## perovskite CaTiO3 with 4 K for Ca and 4 Nb for Ti in 8 formula units, one quasi-random cell, stress-free, space group P1, pseudocubic axes a ≤ b ≤ c
PBEsol on r2SCAN+rVV10 geometries results
remark: not checked against measurements
site-averaged aa component of the O Born effective charge tensor: -3.18 e
avg. O Born effective charge (BEC, bb component): -3.10 e
average c-axis Born charge of oxygen: -2.84 e

## CaTiO3-based perovskite alloy with 2 Ba on the Ca sublattice and 2 Hf on the Ti sublattice per 8 formula units, one quasi-random cell, stress-free, space group Cc, pseudocubic axes a ≤ b ≤ c
PBEsol on r2SCAN+rVV10 geometries results
remark: not checked against measurements
site-averaged aa component of the O Born effective charge tensor: -2.93 e
avg. O Born effective charge (BEC, bb component): -2.93 e
average c-axis Born charge of oxygen: -2.71 e